DFT results

Crystal; Symmetry; Method; Remark; Result
NaBC; P-6m2; DFT-r2SCAN; -; formation energy per atom -0.11 eV/atom
ScTiCo2Si2(101) surface; P2_1/m; DFT-r2SCAN; on (101), next to Co, Sc, Si and Ti; r²SCAN barrier height Eb for dissociative chemisorption of gaseous N2 0.16 eV
PdCu3In2; P-3m1; DFT-r2SCAN; -; net magnetization 0.00 Bohr magnetons per atom
Na6Ca4(O2)(SO4)6; P1; DFT-r2SCAN; -; formation energy per atom -2.14 eV/atom